We ran DFT-r2SCAN on Mg3NiRu2Sn3 [P-62m] and found that its reflection dip wavelength λ_dip is 520 nm and its reflectance at the dip is 38 %. When Ru2Zn6Ge [C2/m] is calculated with DFT-r2SCAN, the reflection dip wavelength λ_dip is 400 nm and the reflectance at the dip is 45 %.